Calculated properties

monoclinic Ta2NbCN2 in Cm, no. 8, neutral nitrogen vacancy (VN) (next to 4 Nb and 2 Ta), 36 atoms/cell | r²SCAN | average outward breathing displacement of the defect's nearest neighbours: 0.034 Å | maximum host-atom displacement: 0.052 Å
tetragonal YbBi2O4Cl in P4/mmm, no. 123, neutral ytterbium vacancy (VYb), 32 atoms/cell | r²SCAN | average outward breathing displacement of the defect's nearest neighbours: 0.061 Å | maximum host-atom displacement: 0.062 Å